Calculated properties

Q: What does r2SCAN+rVV10 give for the Ru (0001)/Ta₃N₅ (011) (pseudobrookite type) interface?
A: The film–substrate separation is 1.41 angstrom.

Task: estimate the r2SCAN+rVV10 result for the Ag (001)/MgAl₂O₄ (001) (spinel type) interface.
Answer: film–substrate separation 2.54 angstrom

Task: estimate the r2SCAN+rVV10 result for Na(110) on CaTiO3(001) (orthorhombic perovskite structure).
Answer: film–substrate separation 1.51 angstrom

Task: estimate the r2SCAN+rVV10 result for the Rh (001)/Al₂O₃ (0001) (corundum structure) interface.
Answer: film–substrate separation 2.08 angstrom

Task: estimate the r2SCAN+rVV10 result for the TiN (001)/BN (0001) (layered boron nitride structure) interface.
Answer: film–substrate separation 2.95 angstrom

Q: What does r2SCAN+rVV10 give for the Cr (110)/SnO₂ (110) (rutile type) interface?
A: The film–substrate separation is 1.22 angstrom.

Q: What does r2SCAN+rVV10 give for Ir(111) on LiNbO3(11−20) (lithium niobate structure)?
A: The film–substrate separation is 1.74 angstrom.

Task: estimate the r2SCAN+rVV10 result for Pt3Sn(111) on CaF2(111) (fluorite structure).
Answer: film–substrate separation 2.55 angstrom